DFT results

Within HISS, the Ge–C complex (Ge_Si–Cᵢ) in diamond cubic silicon (space group Fd3̄m, cubic) (N↑ − N↓ equivalent to 1 μB at q = +1 and 0 μB at q = 0) (remark: such values missed their lab check) is found to have a vertical transition energy for radiative electron capture, initial charge state +1 of 0.77 eV, a vertical photoionization energy for electron emission from charge state 0 of 1.05 eV, a vertical emission energy for radiative capture of a hole by the defect in charge state 0 of 0.38 eV and a Franck-Condon photoionization energy for hole release from charge +1 of 0.65 eV. the aqueous oxidation of the Si-H bond of Si-H on the dimer of a nine-atom cage cut from Si(100) and capped with H (a cluster model of silicon) by H2O2 with HF (3 additional explicit water molecules, 1 M preassociated etchant, single-step oxidation) was studied in PBE0-D3(BJ)/SMD//B3LYP-D4 (remark: this method missed its lab check), where its free energy of activation ΔG_act (25 °C, max. rise from reactants or any prior minimum) equals 125.2 kJ mol⁻¹ and its log10 of the pseudo-first-order Eyring rate constant per bond in s⁻¹ at 25 °C and 1 mol/L preassociated etchant equals -9.1. Within RPBE on r²SCAN geometries, vacancy-mediated migration of Ir in hexagonal NbSi₂ (niobium disilicide) (space group P6₂22, hexagonal) (Nb-site substitutional–vacancy pair, vacancy also on the Nb site) (remark: the same calculation in r2SCAN missed its lab check; an upper bound) is found to have an activation energy of diffusion at a fixed vacancy concentration of 4.36 eV. Within RPBE//rev-vdW-DF2, the CH₂CHCH₂* → CH₂CHCH* + H* step on a RhSi(011) surface (MnP type, b < a < c) terminated by Si and precovered with 10.1 Si atoms per nm² (A = 1.58 nm²) (remark: the surface itself rearranges; the search may have missed a lower arrangement of the layer) is found to have an activation barrier for the back reaction starting from separately adsorbed products of 1.96 eV and a transition-state destabilization relative to the clean surface, both energies referenced to the gas (positive = less stable) of 0.85 eV. Within r²SCAN on r²SCAN+rVV10 geometries, an F atom (bonded to As of the surface) of reacted XeF2 (split into Xe (with no bond to the surface), F (on Ga) and F (on As)) on pristine GaAs (110) facet (surface coverage 0.74 nm⁻²) (remark: other products may be lower) is found to have a Bader effective charge of fluorine in the ground state of -0.67 e, a Bader atomic charge q(F) in the core-hole final state, hole charge counted of 0.01 e and an increase in the adsorbate's Bader electron population with the core hole (an overestimate of the charge transfer) of 0.29. Within DFT-r2SCAN, an O atom (bonded to 1 In, 2 Ga and 1 Zn; 3.63 Å from the defect) at interstitial H (charge -1; as H on metal; nearest metals Zn at 1.7 Å, Zn at 1.7 Å, Ga at 2.9 Å, Zn at 3.1 Å and Ga at 3.4 Å) in a-InGaZnO (In:Ga:Zn = 1:3:6) (remark: such values missed their lab check; a learned potential made the glass; usually not the lowest form at this charge) is found to have a C_Q (e²qQ/h) of ¹⁷O of -2.11 MHz and an asymmetry parameter of the nuclear quadrupole interaction of 0.71. Within DFT-r2SCAN, an O atom (bonded to 3 Ga; 2.47 Å from the defect) at an O vacancy with one H 2.1 Å away (charge -1; as H on metal; the missing O was bonded to 3 Ga; the metals nearest to the vacant site are Ga at 1.5 Å, Ga at 1.7 Å, Ga at 2.5 Å, Ga at 3.5 Å and Zn at 3.5 Å) in a-GaZnO (Ga:Zn = 5:1) (remark: not checked against measurements; a learned potential made the glass; metals trap two of the electrons; without the cell's charged background, about 0.2 eV higher per unit of positive charge; with the core hole its sign may differ) is found to have an initial-state oxygen 1s core-electron binding energy minus its mean value in the film without defects of -0.85 eV and an initial-state O 1s core-level shift (CLS) from the same atom's binding energy in the pristine structure of -0.42 eV. Within rev-vdW-DF2, a single Pt adatom on monolayer MoS2 under 1.5% of biaxial tension (remark: the same calculation in r2SCAN+rVV10 missed its lab check on metal adatoms) is found to have an atomic adsorption energy with respect to the isolated atom (negative means binding) of -3.188 eV.